formula & space group & case & method & remark & Y 3d core-level shift with respect to Y_Si in the -1 charge state [eV] \\
\hline
diamond cubic Si & Fd3̄m & substitutional Y dopant, charge +1, atom: Y with 8 Si at 2.69 to 3.34 Å, part of the defect & PBEsol ΔSCF on r2SCAN geometries & such values missed their lab check, which had only other elements; one k-point can split like atoms by about 0.3 eV; less sure, as charge may have moved towards the hole & 0.48 \\